Computed values

Q: What does CCSD(T)//ωB97X-D3(BJ) give for gaseous Ni(C2H4) (name: (ethylene)nickel) (remark: not checked against measurements; a large triples correction)?
A: The IE_v is 7.07 eV and the adiabatic ionization energy is 6.97 eV.

Task: estimate the r2SCAN-D4//ωB97X-D3(BJ) result for gaseous TiFCl2 (name: dichlorofluorotitanium).
Answer: IE_v 9.04 eV

Q: What does PBE0-D3(BJ)//ωB97X-D3(BJ) give for gaseous NI3 (name: nitrogen triiodide)?
A: The IE_v is 8.56 eV.

Q: What does r2SCAN-D4//ωB97X-D3(BJ) give for gaseous Sn(NHMe)(NEtMe) (name: (ethylmethylamido)(methylamido)tin) (remark: not checked against measurements)?
A: The IE_v is 7.25 eV, the adiabatic ionization energy is 6.95 eV, the adiabatic electron affinity is 0.37 eV and the vertical electron detachment energy of the anion is 0.74 eV.